{"formula": "Mg2HgZn2Se5", "sg": "I-4m2, tetragonal", "case": "pair: Hg Zn", "xc": "a learned potential", "minimum MLIP antisite pair formation energy (cells relaxed with the MLIP, not with DFT) [eV]": -0.05, "machine-learned potential energy difference, lowest competing ordering minus the given structure, in cells relaxed by that potential and not by DFT (smallest cells, or any size if clearly below that structure) [meV/atom]": -4}
{"formula": "Bi5S8", "sg": "F-43m", "xc": "r2SCAN+rVV10", "remark": "the magnetic order is undecided", "magnetic moment [μ_B/atom]": 0.07}
{"formula": "Zr3ON", "sg": "C2/m, monoclinic", "xc": "r2SCAN", "formation energy from the elements [eV/atom]": -1.90}
{"formula": "IrTa9S20", "sg": "P-1, triclinic", "xc": "r2SCAN+rVV10", "mass per unit volume [g/cm3]": 6.94, "signed distance to the hull of all other phases (positive above) [meV/atom]": 38, "E_coh [eV/atom]": 5.92, "electronic DOS g(EF) [per eV per atom]": 0.29}
{"formula": "Li2TeO3", "sg": "C2/c, monoclinic", "xc": "r2SCAN+D4", "bulk modulus B [GPa]": 25}
{"formula": "Cu3Au-type VIr3", "xc": "PBEsol", "bulk modulus B [GPa]": 355}
{"formula": "Ag2MgSiSe3S(001)", "sg": "Cm, monoclinic", "case": "a different cut", "xc": "r2SCAN", "remark": "may be polar", "surface formation energy [J/m²]": 1.02}
{"formula": "ScSeBr", "sg": "Pmmn, orthorhombic", "xc": "HSE06", "calculated energy gap [eV]": 2.31}